Computed values

| formula | symmetry | system | functional | spin density integrated over the atom's Voronoi cell [electrons] |
|---|---|---|---|---|
| wurtzite AlN | #186 | B atom occupying an Al lattice site paired with a Sc atom occupying an Al lattice site, charge +1, spin 1/2, about Cs symmetry, nucleus: Sc with 4 N at 2.03 to 2.12 Å, part of the defect, 3.01 Å from the atom with the most spin | r2SCAN on HSE06 geometries | -0.001 |